Calculated properties

GGA-PBEsol predicts that InAu2Sb (Pm) (-1.5% axial strain in the [010] direction) has a volume of 21.3 Å3/atom.
PET-MAD-S 1.6 (machine-learned potential) gives Sn2SiGe5 (Cm) (remark: without LO-TO splitting) a top zone-centre optical mode of 371 cm^-1.